Simulation summary

Within DFT-LDA, KYIn$_{2}$I$_{5}$Cl in #1 is found to have a computed band gap of 2.63 eV.